compound, symmetry, theory, heat of formation [eV per atom], observed
Nb3Mo2Ru, Cmmm, r²SCAN, -0.23, -
SrMgCl4, P2/c, r²SCAN, -2.47, -
Sr3Ga2O6, R-3, r²SCAN, -2.62, -
LaAu9Zn3, C2/m, r²SCAN, -0.37, -
MgAl2Si2, P-3m1, optB86b-vdW, -0.03, -
NiZnAl4, I4/mcm, r²SCAN, -0.24, -
14H-silicon carbide, -, r²SCAN, -0.30, "SiC (phase not stated): formation enthalpy -65.3 kJ/mol, or -0.338 eV/atom (298 K)"
copper(I) sulfate, Fddd, r2SCAN+rVV10, -1.00, formation enthalpy -748 kJ/mol (298.15 K)
InGaS3, Cmc2_1, r2SCAN+rVV10, -0.80, -
Th4Co3Sb8, P-4m2, r2SCAN+rVV10, -0.73, -
WO3, P21/c, r²SCAN, -2.31, WO3 (α): formation enthalpy -842.9 kJ/mol (298 K)
CsPd2O3, R-3m, r²SCAN, -0.89, -